Calculated properties

Q: What does LDA give for tetragonal ZrNi$_2$Si$_2$ (space group I4/mmm, #139) (+1% isotropic strain within the (100) plane)?
A: The DOS within ~0.2 eV of E$_F$ is 0.594 states/eV per atom.

Q: What does EV93 give for orthorhombic La$_2$Rh$_2$PdGe$_3$ (space group Amm2, #38) (at the lattice parameters of La$_2$Rh$_2$PdSi$_3$)?
A: The DOS within ~0.2 eV of E$_F$ is 0.465 states/eV per atom.

Task: estimate the PET-OMAD-S (machine-learned potential) result for Sc3Y2Al2N7 (space group R3m).
Answer: incompressibility 195 GPa

Task: estimate the PET-OMat-S (machine-learned potential) result for orthorhombic ordered CaZn$_3$Si$_{0.5}$Ge$_{0.5}$ (space group Amm2, #38) (remark: without LO-TO splitting).
Answer: maximum zone-center phonon frequency (no LO-TO splitting) 317 1/cm

Q: What does LDA give for In2C3P6 (space group Cmmm) (remark: doubtful: it includes the strain energy of another functional's geometry)?
A: The ΔH$_f$ is 0.7 eV per atom.

Task: estimate the r2SCAN result for trigonal Pd$_2$NiSi$_2$ (space group P3m1, #156).
Answer: atomic volume 15 Å³ per atom

Task: estimate the B3LYP result for chalcopyrite ZnSnP$_2$ (space group I$\bar{4}$2d, #122) (+1% isotropic strain within the (001) plane).
Answer: strong-absorption onset (α = 10 μm⁻¹) 2.747 eV, reflectivity at 589 nm 31.04 %, n(589 nm) 3.506, 589 nm extinction coefficient 0.178, n(193 nm) 1.950 and 193 nm extinction coefficient 2.847

Task: estimate the PET-OMat-S (machine-learned potential) result for Ti3NbC2N2 (space group R3m) (-4.5% uniaxial strain along [11-20]).
Answer: ΔE vs. the undeformed cell 26.23 meV per atom and uniaxial stress (tension positive) -18.75 GPa